Simulation summary

Q: What does rev-vdW-DF2 give for W_Mo + H adatom pair in a suspended 2H-MoSe2 monolayer (remark: the same atoms are lower as another defect; such values missed their lab check)?
A: The transition level ε(+/0) measured from the VBM is 0.69 eV, the transition level ε(+/0) measured down from the CBM is 0.81 eV, the Fermi-level position of the +1/0 charge-state transition, with the vacuum level as zero is -4.85 eV, the transition level ε(0/−) measured from the VBM is 1.30 eV, the transition level ε(0/−) measured down from the CBM is 0.19 eV and the Fermi-level position of the 0/-1 charge-state transition, with the vacuum level as zero is -4.23 eV.